Computed values

formula	symmetry	case	method	remark	result
cubic ScAl	Pm-3m	Re-for-Sc substitution (ReSc), rich limits set by the pure elements or spontaneous vacancies, ignoring other compounds	optB86b-vdW on r2SCAN geometries	not checked against measurements	solution energy (Sc-rich, Re from bulk Re) 1.80 eV; solution energy (Al-rich, Re from bulk Re) 0.85 eV
additional tungsten atom in the amorphous Zr2Al2O7 matrix	-	charge +6, Fermi level at mid-gap, mean over cells' lowest sites	PBEsol on r2SCAN geometries	not checked against measurements; a learned potential made the glass	solution energy (against bulk W) 1.87 eV; solution energy (against a free W atom) -7.28 eV
amorphous-phase Ga2O3	-	one triplet O2 molecule, at one cell's lowest site, centred 2.59 Å from the nearest atom of the undisturbed glass, closest contact O to O 2.58 Å	r2SCAN on r2SCAN+rVV10 geometries	not checked against measurements; a learned potential made the glass; the search can miss sites where the gas takes an electron or reacts	solution energy (from the free gas, negative if bound) 0.27 eV
NbAl3	I4/mmm	Be on Nb's site, rich limits set by the pure elements or spontaneous vacancies, ignoring other compounds	optB86b-vdW on r2SCAN geometries	not checked against measurements	solution energy (Nb-rich, Be from bulk Be) 3.55 eV; solution energy (Al-rich, Be from bulk Be) 1.88 eV
additional iridium atom in the amorphous InGaZnO4 matrix	-	charge -1, Fermi level at mid-gap, mean over cells' lowest sites	r2SCAN meta-GGA	not checked against measurements; a learned potential made the glass; charge or spin leaves the guest in some cells	solution energy (against bulk Ir) 3.59 eV; solution energy (against a free Ir atom) -3.51 eV
orthorhombic iridium monosilicide	Pnma	Rh-for-Si substitution (RhSi)	r2SCAN meta-GGA	not checked against measurements	solution energy (against bulk Rh and bulk Si) 3.18 eV
trigonal divanadium nitride	P-31m	interstitial Os (Os_i)	PBEsol on r2SCAN geometries	not checked against measurements	solution energy (against bulk Os) 5.62 eV
amorphous CaMgSi2O6	-	one H2 molecule, at one cell's lowest site, centred 2.6 Å from the nearest atom of the undisturbed glass, closest contact H to O 2.42 Å	r2SCAN+rVV10	not checked against measurements; a learned potential made the glass	solution energy (from the free gas, negative if bound) -0.21 eV; zero-point correction to the solution energy 0.10 eV
cubic nickel disilicide	Fm-3m	interstitial Cr (Cr_i)	optB86b-vdW on r2SCAN geometries	not checked against measurements	solution energy (against bulk Cr) -0.03 eV
Ti3SiC2	P63/mmc	Au on Ti's site, the lowest of the inequivalent sites	PBEsol on r2SCAN geometries	not checked against measurements	solution energy (against bulk Au and bulk Ti) 4.35 eV
RuTi	Pm-3m	Ta on Ru's site, rich limits set by the pure elements or spontaneous vacancies, ignoring other compounds	PBEsol on r2SCAN geometries	not checked against measurements	solution energy (Ru-rich, Ta from bulk Ta) 1.76 eV; solution energy (Ti-rich, Ta from bulk Ta) 0.25 eV
tetragonal Ta4N5	I4/m	Re-for-Ta substitution (ReTa), rich limits set by the pure elements or spontaneous vacancies, ignoring other compounds	r2SCAN meta-GGA	not checked against measurements	solution energy (Ta-rich, Re from bulk Re) 3.35 eV; solution energy (N-rich, Re from bulk Re) 1.40 eV
single Ni impurity in phosphosilicate glass at 1 P : 8 Si	-	charge -1, Fermi level at mid-gap, mean over cells' lowest sites	HSE06 on r2SCAN geometries	not checked against measurements; the glass is a bond-switching model	solution energy (against a free Ni atom) -0.29 eV
single Y impurity in OSG (SiCOH) with a CH3/Si ratio of 1	-	charge +1, Fermi level at mid-gap, mean over cells' lowest sites	PBEsol on r2SCAN geometries	not checked against measurements; the glass is a bond-switching model	solution energy (against bulk Y) -0.61 eV; solution energy (against a free Y atom) -5.22 eV
interstitial Ir atom in amorphous SiOC with 9% C and no H	-	charge 0, mean over cells' lowest sites	PBEsol on r2SCAN geometries	not checked against measurements; the glass is a bond-switching model; the glass settled further in some cells	solution energy (against bulk Ir) 4.01 eV; solution energy (against a free Ir atom) -4.36 eV
TiTaN2	I41/amd	interstitial Zn, an ordered alloy	optB86b-vdW on r2SCAN geometries	not checked against measurements	solution energy (against bulk Zn) 9.06 eV
hexagonal niobium disilicide	P6222	Y-for-Si substitution (YSi), rich limits set by the pure elements or spontaneous vacancies, ignoring other compounds	RPBE on r2SCAN geometries	not checked against measurements	solution energy (Nb-rich, Y from bulk Y) 2.00 eV; solution energy (Si-rich, Y from bulk Y) 2.79 eV
cubic elemental silver	Fm-3m	substitutional W atom (WAg)	optB86b-vdW on r2SCAN geometries	not checked against measurements	solution energy (against bulk W) 3.33 eV
hexagonal pentatitanium trisilicide	P63/mcm	Cr-for-Si substitution (CrSi)	optB86b-vdW on r2SCAN geometries	not checked against measurements	solution energy (against bulk Cr and bulk Si) 3.00 eV
additional nickel atom in the amorphous La2Hf2O7 matrix	-	charge -1, Fermi level at mid-gap, mean over cells' lowest sites	HSE06 on r2SCAN geometries	not checked against measurements; a learned potential made the glass; charge or spin leaves the guest in some cells	solution energy (against a free Ni atom) -0.16 eV
RhAl	Pm-3m	Sb on Rh's site	r2SCAN meta-GGA	not checked against measurements; may not be converged with the cell's size	solution energy (against bulk Sb and bulk Rh) 5.71 eV
cubic tantalum monocarbide	Fm-3m	Fe-for-C substitution (FeC), rich limits set by the pure elements or spontaneous vacancies, ignoring other compounds	optB86b-vdW on r2SCAN geometries	not checked against measurements	solution energy (Ta-rich, Fe from bulk Fe) 3.09 eV; solution energy (C-rich, Fe from bulk Fe) 3.69 eV
additional gold atom in the amorphous W36Si14N50 matrix	-	relaxed from the largest voids, mean over sites	RPBE on r2SCAN geometries	not checked against measurements; a learned potential made the glass; the glass settled further at some sites	solution energy (against bulk Au) 1.52 eV
an extra V atom in amorphous Ni50Ta50	-	relaxed from the largest voids, mean over sites	r2SCAN meta-GGA	not checked against measurements; a learned potential made the glass	solution energy (against bulk V) 0.65 eV; solution energy at the easiest hop's saddle (against bulk V) 1.90 eV